Computed values

LAK on r2SCAN geometries run on amorphous indium zinc oxide with an atomic In:Zn ratio of 1:3, O atom (neighbours In at 2.15 Å (which has 5 O), In at 2.21 Å (5 O), In at 2.23 Å (6 O), In at 2.24 Å (6 O); 3.13 Å from the defect) at an O vacancy (charge +1; the missing O was bonded to 2 In and 2 Zn; nearest metals Zn at 1.8 Å, In at 2.1 Å, Zn at 2.2 Å, In at 2.9 Å and Zn at 3.0 Å) (remark: a learned potential made the glass; it may ionize in a larger cell; this form is never the stable one in HSE06) finished: net s spin on the atom (in its PAW sphere) = 0.006 electrons, net p spin on the atom (in its PAW sphere) = 0.055 electrons
DD-r2SCAN run on InGaZnO4 (space group P2/m), interstitial H next to interstitial O, with its cations ordered, net spin 1 μB at charge 0 and 0 μB at charge -1 (remark: one charge is never the lowest (negative U); the carrier changes its orbital on the way; from an extrapolated curve; such barriers missed their lab check, and real ones can be far lower) finished: classical capture barrier from the configuration-coordinate curves (hole capture at charge -1) = 0.19 eV
HSE06 (relaxed in HSE06) run on N_O in amorphous In-Ga-Zn-O (In:Ga:Zn = 3:1:2), O site, d(In–O) = 2.07, 2.13, 2.15 Å in the defect-free cell (remark: a learned potential made the glass; not checked against measurements, and a related check on crystals missed; one site in one model; includes a lasting rearrangement of the glass) finished: effective correlation energy U = 0.93 eV
r2SCAN on HSE06 geometries run on wurtzite GaN (space group P63mc), Co on Ga's site, charge -1, spin 3/2, about C3v symmetry, nucleus: Ga with 4 N at 1.92 to 1.96 Å, 3.16 Å from the atom with the most spin, mean of 3 alike finished: quadrupole coupling eQVzz/h of ⁶⁹Ga = -10.3 MHz, net spin on the atom (in its Voronoi cell) = 0.004 electrons
RPBE run on rock-salt TiN Σ17 (223)[1-10] symmetric tilt grain boundary (remark: not checked against measurements) finished: grain boundary energy = 2.125 J/m²
r2SCAN-D4//ωB97X-D3(BJ) run on gaseous Ni(MeCp), name: (methylcyclopentadienyl)nickel (remark: a ground state's spin is unsure) finished: adiabatic ionization energy = 6.37 eV
rev-vdW-DF2 run on NbH3Cp2 adsorbed on Si-terminated NbSi2(10-12) (remark: this method missed its lab check) finished: adsorption energy (negative if bound) = -1.51 eV, formation energy (against Nb(s), CH4(g) and H2(g)) = 9.30 eV
r²SCAN run on amorphous indium gallium oxide with an atomic In:Ga ratio of 1:5, Ga atom (bonded to 5 O; to 4 O without the defect; 3.24 Å from the defect) at an O vacancy (charge +2; the missing O was bonded to 3 Ga; nearest metals Ga at 2.0 Å, Ga at 2.2 Å, Ga at 2.3 Å, Ga at 3.2 Å and Ga at 3.9 Å) (remark: not checked against measurements; a learned potential made the glass; without the cell's charged background, about 0.2 eV higher per unit of positive charge; with the core hole its sign may differ) finished: initial-state Ga 1s binding-energy shift (relative to its element's mean in the defect-free film) = 0.10 eV, initial-state Ga 1s binding-energy shift (relative to the same atom without the defect) = -0.25 eV
r2SCAN+rVV10 run on Zr(NMe2)4 adsorbed on bare NiAl(110), adsorbed as the whole molecule, 1.08 per square nanometre finished: shortest bond from adsorbate Zr to surface Ni = 2.70 Å, shortest bond from adsorbate N to surface Al = 1.98 Å, largest change in Zr-N bond length on adsorption = 0.312 Å, largest change in C-N bond length on adsorption = 0.032 Å
r2SCAN+rVV10 run on (101) surface of α-cristobalite SiO2 with a single-silanol density of 4.9 nm⁻², etch step (*O)3Si(CF3) + HF(g) + H2O(g) → (*O)2SiF(CF3) + *OH + H2O(g) (HF breaking the Si-O back bond, with H2O as the proton's relay), lateral cell size: 1.63 nm² (remark: not checked against measurements) finished: co-adsorption energy of both molecules before reaction (negative if bound) = -1.40 eV, reaction energy (from the separated reactants to the separated products) = 0.79 eV, reaction energy (from the separated reactants to the separated products, at the best site found) = -0.48 eV
r²SCAN run on amorphous Ga2O3, Ga atom (bonded to 4 O; 2.58 Å from the defect) at interstitial H (charge -1; as a hydroxyl; nearest metals Ga at 2.3 Å, Ga at 2.5 Å, Ga at 2.6 Å, Ga at 2.9 Å and Ga at 3.2 Å) (remark: such values missed their lab check; a learned potential made the glass; metals trap two of the electrons, and in HSE06 such forms are almost never as stable as charge +1; includes a lasting rearrangement of the glass) finished: quadrupole coupling C_Q of ⁷¹Ga = 24.8 MHz, field-gradient asymmetry η = 0.70
rev-vdW-DF2 run on NH2 adlayer on Si-terminated TaSi2(10-12), periodic surface cell of 1.53 square nanometres (remark: the surface itself rearranges; lies above a mixture of thinner and denser layers in rev-vdW-DF2; may be far too high, as forms that rebuild the surface were set aside) finished: work function (14.4 per nm²) = 2.37 eV, mean Bader charge per adsorbate (14.4 per nm²) = -0.77 e
r²SCAN run on InP (F-43m) with Ge on 6.25% of the P sites (1.2×10²¹ cm⁻³), periodic array of neutral dopants, at the undoped r2SCAN+rVV10 lattice, no spin-orbit coupling (remark: not checked against measurements) finished: spectral weight kept by the unfolded band (at the Fermi surface) = 63 %, share of the band on Ge (at the Fermi surface) = 16 %, share of the band on the replaced atom before doping (at the Fermi surface) = 4.6 %
r2SCAN+rVV10 run on Gd-substituted polar orthorhombic HfO2 with Gd on 6.25% of cation sites and 1.56% of the O sites vacant to compensate it, (111) film with εxx = εyy = +3% in the film plane, one quasirandom Hf30Gd2O63 supercell, monodomain, index 1 for the long axis, index 3 for the polarization direction relative to fluorite (remark: not checked against measurements) finished: piezoelectric constant e31 = -3.97 C/m², piezoelectric constant e32 = -2.58 C/m², piezoelectric constant e15 = -0.63 C/m², piezoelectric constant e24 = 0.62 C/m²
harmonic transition-state theory on optB88-vdW//rev-vdW-DF2 run on splitting of adsorbed SiBrI3 into adsorbed SiBrI2 and one iodine adatom on the silicon-terminated (10-11) plane of hexagonal MoSi2 (remark: the same calculation in rev-vdW-DF2 missed its lab check on barriers; the surface itself rearranges) finished: log10 of the backward rate constant in s⁻¹ (300 °C, per site at unit coverages) = -3.2
optB86b-vdW on r2SCAN geometries run on tungsten monocarbide (space group P-6m2), vacancy-mediated migration of cobalt, substituting for W, as a complex with a vacant W site (remark: not checked against measurements; activation energies built on it missed their lab check) finished: migration barrier (within the (001) plane) = 3.47 eV, upper bound on the migration barrier (in all three dimensions) = 4.10 eV, top of the highest hop in which the guest moves (above the lowest guest-vacancy pair) = 2.49 eV
ωB97X-D3(BJ) run on gaseous AlH2F, name: fluorodihydridoaluminium finished: zero-point energy = 0.421 eV
r2SCAN+rVV10//rev-vdW-DF2 run on solid Mo(C5H4tBu)2(S2), crystal of discrete molecules packed in P21/c, 4 f.u. in the primitive cell (remark: the same calculation in rev-vdW-DF2 missed its lab check on differences between like compounds) finished: static sublimation energy (no vibrations) = 148.6 kJ/mol, sublimation enthalpy at 298 K (estimated as the static energy minus 2RT) = 143.7 kJ/mol
LAK on r2SCAN geometries run on amorphous In2O3, O atom (bonded to 4 In at 2.13 to 2.28 Å), defect-free, quenched sample 1 (remark: such values missed their lab check; a learned potential made the glass) finished: quadrupole coupling C_Q of ¹⁷O = -0.99 MHz
harmonic transition-state theory on optB88-vdW//rev-vdW-DF2 run on the reaction OC(O)CFO* → CFC(O)O* + O* on Cu(111) (remark: the same calculation in rev-vdW-DF2 missed its lab check on barriers) finished: log10 of the forward rate constant in s⁻¹ (200 °C) = -13.0, log10 of the forward rate constant in s⁻¹ (300 °C) = -8.7, log10 of the forward rate constant in s⁻¹ (400 °C) = -5.7, log10 of the backward rate constant in s⁻¹ (300 °C, per site at unit coverages) = 7.9
HSE06+D3(BJ)//r2SCAN+rVV10 run on lone W adatom on an octahedrally coordinated (1T) SnS2 monolayer, adsorbate–surface reactions permitted (remark: the same calculation in r2SCAN+rVV10 missed its lab check; it reacts with the surface, and a lower structure may well be missing) finished: binding energy against the free atom (positive if bound) = 6.42 eV
optB88-vdW//rev-vdW-DF2 run on the reaction Mo(N(CH3)2)3(NH2)* → Mo(N(CH3)2)3* + NH2* on Mo/N-terminated β-Mo2N(001) (remark: the same calculation in rev-vdW-DF2 missed its lab check) finished: activation barrier from the adsorbed reactant = 0.49 eV
PBEsol on r2SCAN geometries run on extra Ru atom in borophosphosilicate glass with 3 B and 2 P per 14 Si, q = +1, EF = Eg/2 above the VBM, average of the lowest-energy sites of all cells (remark: not checked against measurements; the glass is a bond-switching model) finished: solution energy (against bulk Ru) = 5.31 eV, solution energy (against a free Ru atom) = -2.46 eV
ωB97X-D3(BJ) run on WCl6 + (CH3)2NNH2 → W(CH3N(CH3)NH)Cl5 + HCl (protonolysis, gas phase) finished: activation entropy at 298 K and 1 bar (from separated reactants, singlet path) = -197.1 J/(mol K), zero-point contribution to the activation enthalpy (from separated reactants, singlet path) = 8.4 kJ/mol